Calculated properties

| crystal | case | functional | remark | result |
|---|---|---|---|---|
| dissociation of adsorbed Ru(cyclo[CCHCHCHCH])(C2H5)(CO)2 into Ru(C2H5)(CO)2* and cyclo[CCHCHCHCH]* on Ru(0001) | - | RPBE//rev-vdW-DF2 | this method puts whole depositions too far uphill; a ligand is bound by another atom than usual | ΔE_r (each adsorbed species calculated separately) 0.23 eV |
| F-covered Mo(110) (3.6 F atoms per nm² on the terrace) | etch step *MoOF + *F → MoOF2(g) (the Mo is an adatom, and takes F from the terrace), cell area 1.12 nm² | r2SCAN+rVV10 | not checked against measurements | energy change of the surface reaction up to the adsorbed products, without desorption 0.80 eV; E_rxn to the adsorbed product (lowest-energy configuration found) 0.58 eV |